Simulation summary

Task: estimate the r²SCAN+SOC result for CdPb2S2Se in C2/m (remark: doubtful: it includes the strain energy of another functional's geometry).
Answer: energy relative to the Imm2 ordering -1.825 meV/atom

Task: estimate the HSE06 hybrid DFT result for Ge2SnSSe2 in C2 (C2 order with 56% unlike pairs) (remark: doubtful: it includes the strain energy of another functional's geometry).
Answer: energy relative to the Imm2 ordering -6.205 meV/atom